Cs5AgCl4 [I4/mmm], on the lattice of Cs5AgBr4; DFT-PBEsol; lowest zone-center optical phonon frequency (negative if imaginary): 17.55 cm-1; average high-frequency dielectric constant: 2.887; static refractive index n(0) averaged over directions: 1.699
KTe [Pbam], -2.4% biaxial strain in the (001) plane, other dimensions held; DFT-PBEsol; lowest zone-center optical phonon frequency (negative if imaginary): 10.53 cm-1
SnInBiSe [P3m1]; rev-vdW-DF2; lowest zone-center optical phonon frequency (negative if imaginary): 30.75 cm-1
InNaBr4 [I-4]; DFT-PBEsol; lowest zone-center optical phonon frequency (negative if imaginary): 25.35 cm-1; average high-frequency dielectric constant: 2.877; static refractive index n(0) averaged over directions: 1.696; signed birefringence (nε − nω): -0.028
CdPb3Sn2Te6 [Pm], at 3 GPa; DFT-r2SCAN; lowest zone-center optical phonon frequency (negative if imaginary): 22.60 cm-1
AlZnAgSc [F-43m], +3% biaxial strain in the (001) plane; MACE-MPA-0 (machine-learned potential); lowest zone-center optical phonon frequency (negative if imaginary): 106.3 cm-1
InIr2Y2 [Immm], -3% biaxial strain in the (100) plane; DFT-PBEsol; lowest zone-center optical phonon frequency (negative if imaginary): 70.76 cm-1
Mg3Cu2Tl [P4/mmm]; PET-OMAD-S (machine-learned potential); lowest zone-center optical phonon frequency (negative if imaginary): 48.98 cm-1
MgAgAs-type PdErSb; PET-OMat-S (machine-learned potential); lowest zone-center optical phonon frequency (negative if imaginary): 136.2 cm-1
AlNiGe [F-43m], +2.4% uniaxial strain along [110], other dimensions held; SevenNet-l3i5 (machine-learned potential); lowest zone-center optical phonon frequency (negative if imaginary): 177.1 cm-1
Bi2SnIn2 [C2/m]; DFT-r2SCAN; lowest zone-center optical phonon frequency (negative if imaginary): 17.03 cm-1
ordered In0.5Al0.5As0.5Sb0.5 [R3m]; PET-OMat-S (machine-learned potential); lowest zone-center optical phonon frequency (negative if imaginary): 31.42 cm-1
Hg3Sc6CdMg2 [Cmmm]; DFT-r2SCAN; lowest zone-center optical phonon frequency (negative if imaginary): 32.62 cm-1
Al2B5N6P [R3m]; DFT-PBEsol; lowest zone-center optical phonon frequency (negative if imaginary): 106.2 cm-1
graphite (C) [P6_3/mmc], +2% uniaxial strain along [1-100], other dimensions held; GFN1-xTB (tight binding); lowest zone-center optical phonon frequency (negative if imaginary): 22.67 cm-1
Rb3Br2Cl [Cmcm], on the lattice of Cs3Br2Cl; DFT-r2SCAN; lowest zone-center optical phonon frequency (negative if imaginary): 15.23 cm-1; average high-frequency dielectric constant: 2.187; static refractive index n(0) averaged over directions: 1.479